single Ti atom on freestanding 1H-MoS₂ monolayer with one S vacancy in the top S layer by r²SCAN+rVV10 (remark: not checked against measurements; the top is a crossing of two electronic states; assumes that the spin changes freely) → out-of-plane diffusion barrier across the sheet from the top side, from the landing site 4.83 eV, activation energy for passing through the sheet from below, starting from the landing site 2.83 eV
single Ga adatom on freestanding graphene with a four-atom hole (one C and its three neighbours) passivated by one H per rim atom (6 rim atoms) by r²SCAN+rVV10 (remark: not checked against measurements) → permeation barrier across the sheet, referenced to the landing site 1.56 eV
single Na atom on freestanding monolayer 1H-WS₂ with one W and three adjacent S atoms removed from the upper face by HSE06+rVV10 on r²SCAN+rVV10 geometries (remark: not checked against measurements) → out-of-plane diffusion barrier across the sheet from the top side, from the landing site 1.66 eV, activation energy for passing through the sheet from below, starting from the landing site 1.66 eV
one W atom on free-standing pristine monolayer WSe₂ in the 1H phase, under 4% biaxial tension by r²SCAN+rVV10 (remark: not checked against measurements; the top is a crossing of two electronic states; a trap on the path costs more to leave; assumes that the spin changes freely) → permeation barrier across the sheet, referenced to the landing site 0.21 eV
one Zn atom on defect-free freestanding single-layer 1T-PtSe₂ by RPBE on r²SCAN+rVV10 geometries (remark: not checked against measurements; a trap on the path costs more to leave) → permeation barrier across the sheet, referenced to the landing site 1.79 eV
single gallium adatom on a suspended hexagonal SiO₂ bilayer without defects by HSE06+rVV10 on r²SCAN+rVV10 geometries (remark: not checked against measurements) → permeation barrier across the sheet, referenced to the landing site 0.81 eV
one gallium atom on a suspended hexagonal BN single layer with a four-atom nanopore centred on a missing B site, its three neighbours also missing by RPBE on r²SCAN+rVV10 geometries (remark: not checked against measurements; the top is a crossing of two electronic states) → permeation barrier across the sheet, referenced to the landing site 2.89 eV
one Bi atom on free-standing graphene with a single C vacancy by rev-vdW-DF2 on r²SCAN+rVV10 geometries (remark: not checked against measurements) → permeation barrier across the sheet, referenced to the landing site 7.16 eV